Simulation summary

amorphous In-Ga oxide (In:Ga = 3:1), O atom (bonded to 3 In; 1.79 Å from the defect) at interstitial H (charge -1; as a hydroxyl; nearest metals In at 2.5 Å, In at 2.6 Å, In at 2.8 Å, In at 3.0 Å and In at 3.3 Å) by DFT (r2SCAN) (remark: not checked against measurements; a learned potential made the glass; it may ionize in a larger cell; metals trap two of the electrons, and in HSE06 such forms are almost never as stable as charge +1; without the cell's charged background, about 0.2 eV higher per unit of positive charge; with the core hole its sign may differ) -> initial-state O 1s core-level shift (CLS) from the mean O binding energy in the defect-free film -0.14 eV, initial-state contribution to the O 1s binding energy shift, referenced to the same atom with no defect present 0.34 eV
a-In-Zn-O (cation ratio In:Zn = 2:1), O atom (bonded to 2 In and 2 Zn; 2.55 Å from the defect) at an O vacancy (charge 0; the missing O was bonded to 4 In; nearest metals In at 1.4 Å, In at 2.0 Å, In at 2.4 Å, In at 2.8 Å and Zn at 3.7 Å) by DFT (r2SCAN) (remark: not checked against measurements; a learned potential made the glass; with the core hole its sign may differ) -> initial-state O 1s core-level shift (CLS) from the mean O binding energy in the defect-free film 0.12 eV, initial-state contribution to the O 1s binding energy shift, referenced to the same atom with no defect present 0.40 eV
a-In-Zn-O (cation ratio In:Zn = 1:5), O atom (bonded to 2 In and 1 Zn; to 2 In and 2 Zn without the defect; 2.43 Å from the defect) at an O vacancy holding two H (charge 0; as two H on metals; the missing O was bonded to 2 In and 2 Zn; nearest metals Zn at 1.9 Å, In at 2.2 Å, In at 2.5 Å, Zn at 2.7 Å and Zn at 3.6 Å) by DFT (r2SCAN) (remark: not checked against measurements; a learned potential made the glass; with the core hole its sign may differ) -> initial-state O 1s core-level shift (CLS) from the mean O binding energy in the defect-free film -0.03 eV, initial-state contribution to the O 1s binding energy shift, referenced to the same atom with no defect present -0.10 eV
a-Ga-Zn-O (cation ratio Ga:Zn = 1:2), O atom (bonded to 3 Zn; 3.20 Å from the defect) at an O vacancy holding one H (charge -1; as H on metal; the missing O was bonded to 1 Ga and 3 Zn; nearest metals Zn at 1.7 Å, Ga at 1.9 Å, Zn at 1.9 Å, Zn at 2.0 Å and Zn at 3.5 Å) by DFT (r2SCAN) (remark: not checked against measurements; a learned potential made the glass; it may ionize in a larger cell; metals trap two of the electrons, and in HSE06 such forms are almost never as stable as charge +1; without the cell's charged background, about 0.2 eV higher per unit of positive charge; with the core hole its sign may differ) -> initial-state O 1s core-level shift (CLS) from the mean O binding energy in the defect-free film -0.64 eV, initial-state contribution to the O 1s binding energy shift, referenced to the same atom with no defect present -0.15 eV
a-Ga-Zn-O (cation ratio Ga:Zn = 5:1), O atom (bonded to 3 Ga; 3.27 Å from the defect) at interstitial H (charge +1; as a hydroxyl; nearest metals Ga at 2.3 Å, Ga at 2.4 Å, Ga at 2.7 Å, Ga at 2.9 Å and Ga at 3.0 Å) by DFT (r2SCAN) (remark: not checked against measurements; a learned potential made the glass; without the cell's charged background, about 0.2 eV higher per unit of positive charge; with the core hole its sign may differ) -> initial-state O 1s core-level shift (CLS) from the mean O binding energy in the defect-free film 0.06 eV, initial-state contribution to the O 1s binding energy shift, referenced to the same atom with no defect present 0.40 eV
amorphous mixed oxide of indium, gallium and zinc in the atomic proportions 2:3:1, O atom (bonded to 2 In and 1 Zn; 3.74 Å from the defect) at an O vacancy with one H 2.9 Å away (charge -1; as H on metal; the missing O was bonded to 1 In and 2 Ga; the metals nearest to the vacant site are Ga at 1.4 Å, Ga at 1.6 Å, In at 2.2 Å, Ga at 2.8 Å and Ga at 3.5 Å) by DFT (r2SCAN) (remark: not checked against measurements; a learned potential made the glass; metals trap two of the electrons, and in HSE06 such forms are almost never as stable as charge +1; without the cell's charged background, about 0.2 eV higher per unit of positive charge; with the core hole its sign may differ) -> initial-state O 1s core-level shift (CLS) from the mean O binding energy in the defect-free film -0.72 eV, initial-state contribution to the O 1s binding energy shift, referenced to the same atom with no defect present -0.05 eV
amorphous mixed oxide of indium, gallium and zinc in the atomic proportions 1:4:1, O atom (bonded to 1 In and 2 Ga; 2.84 Å from the defect) at interstitial H (charge -1; as a hydroxyl; nearest metals Ga at 2.3 Å, Ga at 2.5 Å, Ga at 2.5 Å, Ga at 2.9 Å and In at 3.3 Å) by DFT (r2SCAN) (remark: not checked against measurements; a learned potential made the glass; metals trap two of the electrons, and in HSE06 such forms are almost never as stable as charge +1; includes a lasting rearrangement of the glass; without the cell's charged background, about 0.2 eV higher per unit of positive charge; with the core hole its sign may differ) -> initial-state O 1s core-level shift (CLS) from the mean O binding energy in the defect-free film -0.37 eV, initial-state contribution to the O 1s binding energy shift, referenced to the same atom with no defect present -0.21 eV
a-Ga-Zn-O (cation ratio Ga:Zn = 2:1), O atom (bonded to 1 Ga and 2 Zn; 3.21 Å from the defect) at an O vacancy with one H 3.5 Å away (charge -1; as H on metal; the missing O was bonded to 2 Ga and 1 Zn; the metals nearest to the vacant site are Ga at 1.3 Å, Ga at 1.8 Å, Zn at 2.1 Å, Ga at 3.2 Å and Ga at 3.5 Å) by DFT (r2SCAN) (remark: not checked against measurements; a learned potential made the glass; metals trap two of the electrons; without the cell's charged background, about 0.2 eV higher per unit of positive charge; with the core hole its sign may differ) -> initial-state O 1s core-level shift (CLS) from the mean O binding energy in the defect-free film -0.48 eV, initial-state contribution to the O 1s binding energy shift, referenced to the same atom with no defect present -0.05 eV